Computed values

Q: What does PBEsol give for Ni3AuSn3 (space group Cm)?
A: The mean distance from the Au site to its 9 nearest neighbours is 2.778 Å.